Task: estimate the PBEsol on HSE06 geometries result for Ga$_{As}$-Te$_{As}$ in zinc-blende gallium arsenide (charge 0, spin 1/2, about Cs symmetry, nucleus: Te with 4 Ga at 2.67 to 2.77 Å, part of the defect, 3.94 Å from the atom with the most spin) (remark: the isotropic part lacks core polarization; in a test radical the isotropic part was over 25% off the all-electron value).
Answer: ¹²⁵Te isotropic hyperfine coupling constant A$_{iso}$ -142 MHz and anisotropic ¹²⁵Te hyperfine constant b (A∥ = a + 2b) -57.2 MHz